Relaxed structures from a DFT study of CHC adsorbed on Ir(111) precovered with 3.9 N per nm²

They can include metastable forms and reference structures, such as a clean host or a free molecule. Learned potentials proposed many of the starting structures, and made any amorphous part.

A slab (C2HIr96N4), relaxed in rev-vdW-DF2 with the first 64 atoms held:
103
Lattice="10.9144 0 0 -5.4572 9.4522 0 0 0 27.5" pbc="T T F"
Ir 1.364 0.788 6
Ir 4.093 0.788 6
Ir 6.822 0.788 6
Ir 9.55 0.788 6
Ir 0 3.151 6
Ir 2.729 3.151 6
Ir 5.457 3.151 6
Ir 8.186 3.151 6
Ir -1.364 5.514 6
Ir 1.364 5.514 6
Ir 4.093 5.514 6
Ir 6.822 5.514 6
Ir -2.729 7.877 6
Ir 0 7.877 6
Ir 2.729 7.877 6
Ir 5.457 7.877 6
Ir 0 0 8.228
Ir 2.729 0 8.228
Ir 5.457 0 8.228
Ir 8.186 0 8.228
Ir -1.364 2.363 8.228
Ir 1.364 2.363 8.228
Ir 4.093 2.363 8.228
Ir 6.822 2.363 8.228
Ir -2.729 4.726 8.228
Ir 0 4.726 8.228
Ir 2.729 4.726 8.228
Ir 5.457 4.726 8.228
Ir -4.093 7.089 8.228
Ir -1.364 7.089 8.228
Ir 1.364 7.089 8.228
Ir 4.093 7.089 8.228
Ir 0 1.575 10.456
Ir 2.729 1.575 10.456
Ir 5.457 1.575 10.456
Ir 8.186 1.575 10.456
Ir -1.364 3.938 10.456
Ir 1.364 3.938 10.456
Ir 4.093 3.938 10.456
Ir 6.822 3.938 10.456
Ir -2.729 6.301 10.456
Ir 0 6.301 10.456
Ir 2.729 6.301 10.456
Ir 5.457 6.301 10.456
Ir -4.093 8.665 10.456
Ir -1.364 8.665 10.456
Ir 1.364 8.665 10.456
Ir 4.093 8.665 10.456
Ir 1.364 0.788 12.684
Ir 4.093 0.788 12.684
Ir 6.822 0.788 12.684
Ir 9.55 0.788 12.684
Ir 0 3.151 12.684
Ir 2.729 3.151 12.684
Ir 5.457 3.151 12.684
Ir 8.186 3.151 12.684
Ir -1.364 5.514 12.684
Ir 1.364 5.514 12.684
Ir 4.093 5.514 12.684
Ir 6.822 5.514 12.684
Ir -2.729 7.877 12.684
Ir 0 7.877 12.684
Ir 2.729 7.877 12.684
Ir 5.457 7.877 12.684
Ir 2.728 4.726 14.847
Ir -0.002 0.008 14.861
Ir 5.465 0.007 14.909
Ir 8.192 0.007 14.853
Ir 1.382 2.356 14.934
Ir 4.092 2.369 14.878
Ir 6.82 2.356 14.931
Ir 9.55 2.356 14.92
Ir -2.727 4.725 14.855
Ir -0.001 4.728 14.911
Ir 5.462 4.733 14.902
Ir -4.091 7.095 14.894
Ir -1.363 7.091 14.899
Ir 1.379 7.091 14.891
Ir 4.092 7.107 14.92
Ir -2.728 9.45 14.893
Ir 5.478 6.32 17.05
Ir 8.163 1.592 17.149
Ir 0.017 6.34 17.057
Ir 2.729 6.328 17.131
Ir 1.356 8.626 17.149
Ir 0.043 1.633 17.173
Ir 2.752 1.62 17.167
Ir 5.438 1.67 17.182
Ir -1.323 3.915 17.157
Ir 1.319 3.924 17.166
Ir 6.8 3.928 17.16
Ir 4.141 3.993 17.153
Ir -2.717 6.345 17.151
Ir -4.066 8.638 17.152
Ir -1.349 8.566 17.169
Ir 4.109 8.635 17.238
N 0.111 0.063 18.319
N 8.093 0.059 18.313
N -2.72 4.738 18.268
N 2.719 4.758 18.273
C 4.106 0.474 18.508
C 4.055 1.766 18.869
H 4.042 2.373 19.769

A slab (C2HIr96N4), relaxed in rev-vdW-DF2 with the first 64 atoms held:
103
Lattice="10.9144 0 0 -5.4572 9.4522 0 0 0 27.5" pbc="T T F"
Ir 1.364 0.788 6
Ir 4.093 0.788 6
Ir 6.822 0.788 6
Ir 9.55 0.788 6
Ir 0 3.151 6
Ir 2.729 3.151 6
Ir 5.457 3.151 6
Ir 8.186 3.151 6
Ir -1.364 5.514 6
Ir 1.364 5.514 6
Ir 4.093 5.514 6
Ir 6.822 5.514 6
Ir -2.729 7.877 6
Ir 0 7.877 6
Ir 2.729 7.877 6
Ir 5.457 7.877 6
Ir 0 0 8.228
Ir 2.729 0 8.228
Ir 5.457 0 8.228
Ir 8.186 0 8.228
Ir -1.364 2.363 8.228
Ir 1.364 2.363 8.228
Ir 4.093 2.363 8.228
Ir 6.822 2.363 8.228
Ir -2.729 4.726 8.228
Ir 0 4.726 8.228
Ir 2.729 4.726 8.228
Ir 5.457 4.726 8.228
Ir -4.093 7.089 8.228
Ir -1.364 7.089 8.228
Ir 1.364 7.089 8.228
Ir 4.093 7.089 8.228
Ir 0 1.575 10.456
Ir 2.729 1.575 10.456
Ir 5.457 1.575 10.456
Ir 8.186 1.575 10.456
Ir -1.364 3.938 10.456
Ir 1.364 3.938 10.456
Ir 4.093 3.938 10.456
Ir 6.822 3.938 10.456
Ir -2.729 6.301 10.456
Ir 0 6.301 10.456
Ir 2.729 6.301 10.456
Ir 5.457 6.301 10.456
Ir -4.093 8.665 10.456
Ir -1.364 8.665 10.456
Ir 1.364 8.665 10.456
Ir 4.093 8.665 10.456
Ir 1.364 0.788 12.684
Ir 4.093 0.788 12.684
Ir 6.822 0.788 12.684
Ir 9.55 0.788 12.684
Ir 0 3.151 12.684
Ir 2.729 3.151 12.684
Ir 5.457 3.151 12.684
Ir 8.186 3.151 12.684
Ir -1.364 5.514 12.684
Ir 1.364 5.514 12.684
Ir 4.093 5.514 12.684
Ir 6.822 5.514 12.684
Ir -2.729 7.877 12.684
Ir 0 7.877 12.684
Ir 2.729 7.877 12.684
Ir 5.457 7.877 12.684
Ir 2.733 0.005 14.935
Ir -1.361 2.362 14.901
Ir 1.366 2.355 14.886
Ir 4.099 2.353 14.889
Ir 6.835 2.356 14.899
Ir -2.722 4.725 14.853
Ir 0.012 4.723 14.916
Ir 2.724 4.722 14.906
Ir 5.458 4.709 14.907
Ir -4.088 7.083 14.918
Ir -1.348 7.086 14.917
Ir 1.366 7.091 14.85
Ir 4.099 7.091 14.894
Ir 0.002 9.443 14.858
Ir 2.727 9.428 14.918
Ir -5.448 9.45 14.85
Ir 8.208 1.556 17.049
Ir 5.532 1.58 17.146
Ir 0.026 6.262 17.142
Ir 2.807 6.286 17.148
Ir 5.431 6.252 17.067
Ir 4.115 8.635 17.137
Ir -0.008 1.587 17.154
Ir 2.785 1.563 17.159
Ir -1.318 3.911 17.158
Ir 1.295 3.92 17.151
Ir 4.172 3.92 17.214
Ir 6.812 3.907 17.154
Ir -2.705 6.335 17.152
Ir -4.027 8.623 17.175
Ir -1.397 8.645 17.171
Ir 1.427 8.669 17.24
N 5.398 0.023 18.318
N -2.718 4.716 18.269
N 1.404 6.959 18.308
N -5.43 9.437 18.275
C 2.473 3.302 18.518
C 3.575 2.624 18.869
H 4.094 2.289 19.763

A slab (C2HIr96N4), relaxed in rev-vdW-DF2 with the first 64 atoms held:
103
Lattice="10.9144 0 0 -5.4572 9.4522 0 0 0 27.5" pbc="T T F"
Ir 1.364 0.788 6
Ir 4.093 0.788 6
Ir 6.822 0.788 6
Ir 9.55 0.788 6
Ir 0 3.151 6
Ir 2.729 3.151 6
Ir 5.457 3.151 6
Ir 8.186 3.151 6
Ir -1.364 5.514 6
Ir 1.364 5.514 6
Ir 4.093 5.514 6
Ir 6.822 5.514 6
Ir -2.729 7.877 6
Ir 0 7.877 6
Ir 2.729 7.877 6
Ir 5.457 7.877 6
Ir 0 0 8.228
Ir 2.729 0 8.228
Ir 5.457 0 8.228
Ir 8.186 0 8.228
Ir -1.364 2.363 8.228
Ir 1.364 2.363 8.228
Ir 4.093 2.363 8.228
Ir 6.822 2.363 8.228
Ir -2.729 4.726 8.228
Ir 0 4.726 8.228
Ir 2.729 4.726 8.228
Ir 5.457 4.726 8.228
Ir -4.093 7.089 8.228
Ir -1.364 7.089 8.228
Ir 1.364 7.089 8.228
Ir 4.093 7.089 8.228
Ir 0 1.575 10.456
Ir 2.729 1.575 10.456
Ir 5.457 1.575 10.456
Ir 8.186 1.575 10.456
Ir -1.364 3.938 10.456
Ir 1.364 3.938 10.456
Ir 4.093 3.938 10.456
Ir 6.822 3.938 10.456
Ir -2.729 6.301 10.456
Ir 0 6.301 10.456
Ir 2.729 6.301 10.456
Ir 5.457 6.301 10.456
Ir -4.093 8.665 10.456
Ir -1.364 8.665 10.456
Ir 1.364 8.665 10.456
Ir 4.093 8.665 10.456
Ir 1.364 0.788 12.684
Ir 4.093 0.788 12.684
Ir 6.822 0.788 12.684
Ir 9.55 0.788 12.684
Ir 0 3.151 12.684
Ir 2.729 3.151 12.684
Ir 5.457 3.151 12.684
Ir 8.186 3.151 12.684
Ir -1.364 5.514 12.684
Ir 1.364 5.514 12.684
Ir 4.093 5.514 12.684
Ir 6.822 5.514 12.684
Ir -2.729 7.877 12.684
Ir 0 7.877 12.684
Ir 2.729 7.877 12.684
Ir 5.457 7.877 12.684
Ir 6.815 2.357 14.844
Ir -5.458 9.451 14.834
Ir 2.729 0.008 14.93
Ir 1.371 2.353 14.897
Ir 4.102 2.363 14.898
Ir 9.538 2.354 14.892
Ir -2.714 4.72 14.92
Ir 0.022 4.734 14.93
Ir 2.726 4.727 14.89
Ir 5.457 4.705 14.89
Ir -4.087 7.097 14.907
Ir -1.356 7.09 14.859
Ir 1.359 7.084 14.85
Ir 4.098 7.095 14.913
Ir 0.004 9.435 14.923
Ir 2.727 9.451 14.912
Ir 5.435 1.52 17.147
Ir 8.182 1.57 17.137
Ir -1.331 3.917 17.066
Ir 4.144 4.009 17.149
Ir 5.477 6.243 17.073
Ir 2.787 6.302 17.147
Ir 4.083 8.643 17.145
Ir -4.091 8.651 17.144
Ir 1.39 8.66 17.145
Ir 2.731 1.546 17.193
Ir -0.066 1.589 17.152
Ir 1.309 3.866 17.192
Ir 6.83 3.988 17.155
Ir 0.001 6.235 17.245
Ir -2.775 6.282 17.155
Ir -1.401 8.711 17.171
N 6.808 2.362 18.262
N -1.455 7.136 18.302
N 1.463 7.118 18.309
N 5.444 9.434 18.281
C 3.023 3.298 18.516
C 1.915 2.629 18.875
H 1.394 2.31 19.773

A slab (C2HIr96N4), relaxed in rev-vdW-DF2 with the first 64 atoms held:
103
Lattice="10.9144 0 0 -5.4572 9.4522 0 0 0 27.5" pbc="T T F"
Ir 1.364 0.788 6
Ir 4.093 0.788 6
Ir 6.822 0.788 6
Ir 9.55 0.788 6
Ir 0 3.151 6
Ir 2.729 3.151 6
Ir 5.457 3.151 6
Ir 8.186 3.151 6
Ir -1.364 5.514 6
Ir 1.364 5.514 6
Ir 4.093 5.514 6
Ir 6.822 5.514 6
Ir -2.729 7.877 6
Ir 0 7.877 6
Ir 2.729 7.877 6
Ir 5.457 7.877 6
Ir 0 0 8.228
Ir 2.729 0 8.228
Ir 5.457 0 8.228
Ir 8.186 0 8.228
Ir -1.364 2.363 8.228
Ir 1.364 2.363 8.228
Ir 4.093 2.363 8.228
Ir 6.822 2.363 8.228
Ir -2.729 4.726 8.228
Ir 0 4.726 8.228
Ir 2.729 4.726 8.228
Ir 5.457 4.726 8.228
Ir -4.093 7.089 8.228
Ir -1.364 7.089 8.228
Ir 1.364 7.089 8.228
Ir 4.093 7.089 8.228
Ir 0 1.575 10.456
Ir 2.729 1.575 10.456
Ir 5.457 1.575 10.456
Ir 8.186 1.575 10.456
Ir -1.364 3.938 10.456
Ir 1.364 3.938 10.456
Ir 4.093 3.938 10.456
Ir 6.822 3.938 10.456
Ir -2.729 6.301 10.456
Ir 0 6.301 10.456
Ir 2.729 6.301 10.456
Ir 5.457 6.301 10.456
Ir -4.093 8.665 10.456
Ir -1.364 8.665 10.456
Ir 1.364 8.665 10.456
Ir 4.093 8.665 10.456
Ir 1.364 0.788 12.684
Ir 4.093 0.788 12.684
Ir 6.822 0.788 12.684
Ir 9.55 0.788 12.684
Ir 0 3.151 12.684
Ir 2.729 3.151 12.684
Ir 5.457 3.151 12.684
Ir 8.186 3.151 12.684
Ir -1.364 5.514 12.684
Ir 1.364 5.514 12.684
Ir 4.093 5.514 12.684
Ir 6.822 5.514 12.684
Ir -2.729 7.877 12.684
Ir 0 7.877 12.684
Ir 2.729 7.877 12.684
Ir 5.457 7.877 12.684
Ir 4.099 2.369 14.846
Ir 2.728 0.009 14.907
Ir 5.463 0.006 14.904
Ir 8.19 0.006 14.863
Ir 10.906 0.009 14.85
Ir 1.37 2.371 14.919
Ir 6.817 2.366 14.909
Ir 9.544 2.355 14.922
Ir -0.003 4.721 14.871
Ir 2.738 4.71 14.921
Ir 5.454 4.721 14.859
Ir 8.182 4.717 14.906
Ir -1.359 7.084 14.864
Ir 1.361 7.088 14.916
Ir 4.086 7.096 14.924
Ir 6.816 7.085 14.896
Ir 5.459 1.543 17.139
Ir 0.033 1.595 17.142
Ir 2.728 1.551 17.134
Ir 2.732 6.303 17.058
Ir 5.476 6.329 17.137
Ir -2.722 6.352 17.059
Ir -4.037 8.637 17.147
Ir -1.366 8.622 17.075
Ir 8.156 1.635 17.158
Ir -1.407 3.925 17.18
Ir 1.394 3.919 17.155
Ir 6.871 3.947 17.172
Ir 4.072 3.968 17.248
Ir -0.005 6.346 17.196
Ir 1.305 8.637 17.157
Ir 4.085 8.629 17.232
N 0.097 0.046 18.295
N 8.073 0.061 18.292
N 4.101 2.257 18.31
N 5.564 4.786 18.32
C 0.264 4.633 18.516
C -0.921 5.212 18.835
H -1.441 5.497 19.745

A slab (C2HIr96N4), relaxed in rev-vdW-DF2 with the first 64 atoms held:
103
Lattice="10.9144 0 0 -5.4572 9.4522 0 0 0 27.5" pbc="T T F"
Ir 1.364 0.788 6
Ir 4.093 0.788 6
Ir 6.822 0.788 6
Ir 9.55 0.788 6
Ir 0 3.151 6
Ir 2.729 3.151 6
Ir 5.457 3.151 6
Ir 8.186 3.151 6
Ir -1.364 5.514 6
Ir 1.364 5.514 6
Ir 4.093 5.514 6
Ir 6.822 5.514 6
Ir -2.729 7.877 6
Ir 0 7.877 6
Ir 2.729 7.877 6
Ir 5.457 7.877 6
Ir 0 0 8.228
Ir 2.729 0 8.228
Ir 5.457 0 8.228
Ir 8.186 0 8.228
Ir -1.364 2.363 8.228
Ir 1.364 2.363 8.228
Ir 4.093 2.363 8.228
Ir 6.822 2.363 8.228
Ir -2.729 4.726 8.228
Ir 0 4.726 8.228
Ir 2.729 4.726 8.228
Ir 5.457 4.726 8.228
Ir -4.093 7.089 8.228
Ir -1.364 7.089 8.228
Ir 1.364 7.089 8.228
Ir 4.093 7.089 8.228
Ir 0 1.575 10.456
Ir 2.729 1.575 10.456
Ir 5.457 1.575 10.456
Ir 8.186 1.575 10.456
Ir -1.364 3.938 10.456
Ir 1.364 3.938 10.456
Ir 4.093 3.938 10.456
Ir 6.822 3.938 10.456
Ir -2.729 6.301 10.456
Ir 0 6.301 10.456
Ir 2.729 6.301 10.456
Ir 5.457 6.301 10.456
Ir -4.093 8.665 10.456
Ir -1.364 8.665 10.456
Ir 1.364 8.665 10.456
Ir 4.093 8.665 10.456
Ir 1.364 0.788 12.684
Ir 4.093 0.788 12.684
Ir 6.822 0.788 12.684
Ir 9.55 0.788 12.684
Ir 0 3.151 12.684
Ir 2.729 3.151 12.684
Ir 5.457 3.151 12.684
Ir 8.186 3.151 12.684
Ir -1.364 5.514 12.684
Ir 1.364 5.514 12.684
Ir 4.093 5.514 12.684
Ir 6.822 5.514 12.684
Ir -2.729 7.877 12.684
Ir 0 7.877 12.684
Ir 2.729 7.877 12.684
Ir 5.457 7.877 12.684
Ir 6.819 2.364 14.846
Ir 2.728 0.009 14.929
Ir 9.538 2.349 14.884
Ir 1.37 2.353 14.903
Ir 4.103 2.363 14.885
Ir -2.718 4.724 14.916
Ir 0.014 4.721 14.905
Ir 2.74 4.729 14.896
Ir 5.46 4.723 14.916
Ir -4.094 7.095 14.914
Ir -1.364 7.088 14.854
Ir 1.364 7.085 14.898
Ir 4.101 7.09 14.869
Ir 0.001 9.446 14.914
Ir 2.743 9.447 14.918
Ir 5.454 9.441 14.853
Ir -0.055 1.593 17.142
Ir 8.193 1.569 17.132
Ir -1.331 3.907 17.06
Ir 4.157 3.951 17.132
Ir -2.758 6.279 17.149
Ir 2.676 6.277 17.146
Ir 1.369 8.641 17.057
Ir -4.073 8.675 17.146
Ir 2.735 1.548 17.182
Ir 5.444 1.517 17.154
Ir 1.309 3.913 17.203
Ir 6.844 3.984 17.158
Ir 0.042 6.249 17.163
Ir 5.498 6.244 17.165
Ir -1.368 8.704 17.167
Ir 4.048 8.666 17.241
N 0.07 0.032 18.31
N 6.817 2.352 18.268
N 4.08 6.96 18.297
N -1.348 7.082 18.259
C 3.034 3.3 18.521
C 1.915 2.645 18.869
H 1.395 2.314 19.764
